First-principles data

CaTiO3 in R-3c | r2SCAN+U | total magnetic moment per atom: 0.00 μB per atom
MgPt<sub>12</sub>Tm<sub>3</sub> in P4/mmm, No. 123 | r2SCAN (remark: 4f moments left out) | total magnetic moment per atom: 0.00 μB per atom